r2SCAN run on GaP doped to 10^18.95 cm⁻³ with zinc and grown at 1000 °C with the anion chemical potential a fraction 0.45 of the way from the anion-poor to the anion-rich limit (remark: in holes, at the solubility limit) finished: common logarithm of the doping limit per cubic centimetre = 20.30
r2SCAN run on GaAs doped to 10^19.12 cm⁻³ with zinc and grown at 1000 °C with the anion chemical potential a fraction 0.2 of the way from the anion-poor to the anion-rich limit (remark: in holes, at the solubility limit) finished: common logarithm of the doping limit per cubic centimetre = 20.45